Computed values

[DD-PBE0 on HSE06 geometries] 4H-SiC in P63mc, F on C's site next to Mg on Si's site, 4H polytype, charge 0, spin 1/2, on the hexagonal site of C and the quasi-cubic site of Si, about C1 symmetry, nucleus: Mg with 1 F at 2.06 Å and 3 C at 2.06 to 2.07 Å, part of the defect, 3.26 Å from the atom with the most spin (remark: this charge is never the stable one; the isotropic part lacks core polarization): ²⁵Mg Fermi contact term a_iso = -1.19 MHz, axial component b of the ²⁵Mg hyperfine tensor (A_∥ = A_iso + 2b) = -0.59 MHz
[scalar-relativistic CCSD(T)] pair of neutral Y and Sn atoms in vacuum, lowest-energy electronic solution found, head-on encounter, energy as E_CM (remark: not checked against measurements): r_min at 1000 eV = 0.696 Å, r_min at 3000 eV = 0.4903 Å
[LAK on r2SCAN geometries] Zn2SnO4 (P4122) with Si on 6.25% of the Zn sites (1.5×10²¹ cm⁻³), periodic array of neutral dopants, site beside 4 O, at the undoped r2SCAN lattice, site symmetry 2, no spin-orbit coupling (remark: not checked against measurements; another form is close in energy, and other methods may prefer it): ΔE_VBM (doped minus undoped, host cores aligned) = -0.073 eV, valence-band-edge spectral weight after doping = 86 %, Si character of the VBM = 0.0 %, CBM shift upon doping, with host-core alignment = -0.205 eV, Bloch character retained by the conduction band edge = 96 %, Si-projected weight of the conduction-band edge = 1.5 %
[ωB97M-V/SMD//B3LYP-D4] aqueous oxidation of the Si-Sb bond of SiH2(OH)-SbH2 (a cluster model of antimony-doped silicon) by H2O2 with NH3, 3 additional explicit water molecules, 1 M preassociated etchant, stepwise oxidation (remark: this method missed its lab check): ΔG‡ at 25 °C (maximum rise in G from the reactants or any prior minimum) = 48.4 kJ/mol, base-10 logarithm of the per-bond Eyring rate in s⁻¹ at 25 °C and a pre-associated etchant concentration of 1 mol L⁻¹ = 4.3
[r2SCAN+rVV10 on rescaled rev-vdW-DF2 geometries] atomic O on the Si/Ti-terminated Ti5Si3(0001) surface, 2.1 O atoms/nm², most stable site (remark: the same calculation in rev-vdW-DF2 missed its lab check on pure metals; the slab may have a lower magnetic state): energy of adsorption per O atom from H2O gas with release of H2 gas (negative for an exothermic process) = -3.29 eV
[r2SCAN-D4//ωB97X-D3(BJ)] exchange reaction MoO(CH3)Cl3(g) + Al(CH3)3(g) → MoO(CH3)2Cl2(g) + Al(CH3)2Cl(g) (remark: not checked against measurements): ΔH of reaction at 298 K = -62.1 kJ/mol
[r2SCAN+rVV10] Si0.5Ge0.5(100)-(2×1) with its dimer atoms each bearing one F, etch step H(g) → H (on its neighbour Si), with the surface's Ge-Si parted (the first reaction of H• near the Ge-Si back bond of (*Si)2GeF2; once the site has reacted with 1 F2), near the site: one Si atom starts bonded to Si at 2.35, Ge at 2.39, Ge at 2.39, Ge at 2.40 Å, 1.22 nm² cell (remark: this method missed its lab check on barriers; another bond may react more easily; no saddle was found; one random arrangement of the alloy; semilocal DFT tends to lower or remove radicals' barriers): energy barrier from the start of the reaction path = 0.00 eV
[optB88-vdW//rev-vdW-DF2] decomposition of adsorbed (CH3)2NNH2 to adsorbed N(CH3)2 and adsorbed NH2 on Ru(0001) with 11.8 preadsorbed F atoms per nm², cell cross-section 1.02 nm^2 (remark: the same calculation in rev-vdW-DF2 missed its lab check on clean surfaces' barriers; the barrier may be too high, as the path starts above the reactants' lowest state; any barrier to entering the layer is left out): transition-state energy relative to the gas-phase reactant = -0.63 eV
[rev-vdW-DF2] elementary step SiH2Cl2* → SiH2Cl* + Cl* on NiSi(111) (Ni/Si termination) precovered with 6.9 Cl nm⁻², cell cross-section 1.16 nm^2 (remark: this method missed its lab check on clean surfaces' barriers; the layer rearranges into a higher form than its reference, and a lower one may exist): activation energy of the reverse reaction from the separately adsorbed products = 1.17 eV
[r2SCAN] W in #223, sodium impurity atoms dissolved (remark: this method missed its lab check on differences between solutes): Q_vac (equilibrium, from the most stable site) = 6.18 eV
[r2SCAN] O-vacancy defect near the interface between HfO2 and Ge(001), 0.4 Å into the amorphous HfO2 from interface 1, the upper (001) face of Ge against HfO2, at a site bonded to 2 Ge + 1 Hf, Fermi level at the VBM of Ge, against O2 molecules (remark: one site in one model; includes a wider rearrangement of the stack; the carrier is trapped on other atoms nearby; not checked against measurements): formation energy (q = +1) = 3.67 eV
[r2SCAN] θ-TaN in P-6m2, Sn on Ta's site next to a vacancy of Ta, in the lowest form on its migration path (remark: a rival form or path lies close; not checked against measurements): algebraically smallest eigenvalue of P_ij, the elastic dipole tensor (positive if the crystal expands) = -7.0 eV, middle principal value of the elastic dipole tensor P_ij (positive = expands the crystal) = 7.8 eV, maximum eigenvalue of the elastic dipole tensor P_ij (positive = expansive) = 7.8 eV
[r2SCAN+rVV10] Si32P4O74 supercell representing PSG with Si/P = 8, reaction Si-O + H2S → Si-SH + H-O of one molecule with one Si-O bond, one bond selected for low E_TS, r = 1.63 Å, CN(attacked Si) = 4 O, CN(leaving O) = 2 Si, θ(Si–O–Si) = 127° (remark: barely checked against measurements; the glass is a bond-switching model; probably about 0.2 eV too low, to judge by coupled cluster on molecules): transition state energy E_TS (referenced to the free gas and pristine glass) = 1.02 eV, activation energy relative to the molecule's lowest-energy state next to the bond = 1.36 eV
[LAK with a full core hole on r2SCAN geometries] amorphous In-Ga-Zn oxide (In:Ga:Zn = 2:3:1), O atom (neighbours Ga at 1.84 Å (which has 5 O), Ga at 1.85 Å (4 O), In at 2.07 Å (6 O)), defect-free, quenched sample 6, 1 eV broadening, energy scale calibrated to ZnO's measured peak (remark: such values missed their lab check; a learned potential made the glass): O K-edge onset energy (σ = 0.25 Mb) = 532.45 eV, absorption-weighted mean photon energy ⟨E⟩ at the O K edge from 528 to 548 eV = 538.76 eV, O K-edge XAS peak position (1st of 4 peaks) = 534.5 eV, O K-edge NEXAFS peak energy (2nd peak out of 4) = 536.1 eV, E_peak (O K-edge absorption, peak 3 of 4) = 538.3 eV, location of the 4th of 4 maxima in the O K-edge absorption cross-section = 540.7 eV
[r2SCAN] Al3 Nb1 in #139, interstitial P diffusion (remark: not checked against measurements): migration barrier for 3D diffusion without ZPE correction = 0.86 eV, ZPE-corrected migration barrier for 3D diffusion = 0.84 eV
[rev-vdW-DF2] amorphous Si3N4 with 4.3 F and 4.3 NH per nm², band of the N-H stretch of NH bonded to two Si (2 modes per cell), supercell cross-section 1.2 nm² (remark: one small patch, and a learned potential made the glass): avg. bond length (stretching bonds) = 1.020 Å
[rev-vdW-DF2] Si2H6* dissociation to 2 SiH3* on the Si-terminated (112) surface of tetragonal MoSi2 with 5.6 I adatoms per nm², cell cross-section 1.24 nm^2 (remark: this method missed its lab check on clean surfaces' barriers; the surface itself rearranges; the barrier may be far too high, as the path may not begin at the reactant's lowest pose; the layer rearranges into a higher form than its reference, and a lower one may exist; the search may have missed a lower arrangement of the layer): reaction barrier measured from the adsorbed reactant = 1.71 eV, activation energy of the reverse reaction from the separately adsorbed products = 1.70 eV
[HSE06] α-GeSe in Pnma, Bi on Ge's site (remark: spin-orbit coupling matters here, and is left out; this method missed its lab check): (+/-) charge transition level above the VBM = 1.19 eV, (+/-) charge transition level below the CBM = 0.18 eV
[HSE06+D3(BJ)] interstitial O near the interface of amorphous Al2O3 on monolayer MoS2, 0.2 Å into the monolayer MoS2 from interface 1, bonded to 1 S at charge 0, bonded to 1 Al + 1 S at charge -2 (remark: one site in one model; one charge is only metastable; includes a wider rearrangement of the stack; the defect moves or rebonds away from this site; not converged with the cell's size; this method missed its lab check): trap level E_t(0/-1) measured from E_V of the MoS2 monolayer = 2.30 eV, E_CBM(monolayer MoS2) − ε(0/-1) = -0.18 eV, (0/-1) charge transition level above the VBM of amorphous Al2O3 = 2.84 eV, thermodynamic transition level (0/-1), energy below the conduction band minimum of amorphous Al2O3 = 2.60 eV, trap level E_t(0/-2) measured from E_V of the MoS2 monolayer = 2.27 eV, E_CBM(monolayer MoS2) − ε(0/-2) = -0.15 eV
[DLPNO-CCSD(T)/CBS//B3LYP-D4 plus ωB97M-V/SMD solvation] water-induced Al–P bond scission in aqueous Al(OH)2(H2O)-PH2 (a molecular model of AlP), pure-water hydrolysis, 3 explicit water molecules added (remark: this method missed its lab check; the metal has fewer neighbors than in many solids, so may react far more easily than its film; the metal may hold too few waters; ωB97M-V's barriers on metals are below measured ones): ΔG‡ at 25 °C (maximum rise in G from the reactants or any prior minimum) = 51.4 kJ/mol, log10 k (Eyring, per bond, k in s⁻¹, 25 °C, pure water) = 3.8
[r2SCAN] amorphous InGaZnO_x (In/Ga/Zn molar ratio 2/1/2), H atom (of a hydroxyl; nearest O at 0.998 and 1.61 Å; its O has Zn at 2.07 Å (which has 4 O), In at 2.13 Å (6 O), In at 2.19 Å (5 O)) at interstitial H (charge +1; as a hydroxyl; nearest metals Zn at 2.4 Å, Zn at 2.4 Å, In at 2.5 Å, In at 2.6 Å and Ga at 2.7 Å) (remark: such values missed their lab check, which had only other elements; a learned potential made the glass): NQCC C_Q for ²H = 0.191 MHz, quadrupole asymmetry parameter η = 0.05
[RPBE//rev-vdW-DF2] adsorbed SiHI on the silicon-terminated (210) surface of HfSi (indexed with b < c < a) (remark: the same calculation in rev-vdW-DF2 missed its lab check): formation energy (gas-phase references: SiH4, HI, H2) = -1.18 eV
[rev-vdW-DF2//r2SCAN+rVV10] bare GaN(10-10), etch step (*N)2(*NH)GaF → the surface without it + GaF(g) (GaF leaving; once the site has reacted with 1 HF), 0.99 nm² cell (remark: not checked against measurements): reaction energy (products separated) = 5.76 eV, E_des of the gaseous product = 2.50 eV
[ωB97M-V/SMD//B3LYP-D4 with 12 explicit outer waters plus a DLPNO-CCSD(T) correction found without them] loss of H⁺ and H2O from [Ru(C2HO4)(H2O)5]⁺ to give [Ru(C2O4)(H2O)4] in water, ligand, in any protonation state: oxalate (remark: the same calculation in ωB97M-V/SMD missed its lab check; the method's mean absolute error on like measurements is 1.9 log units): −log K_a at 25 °C = 0.6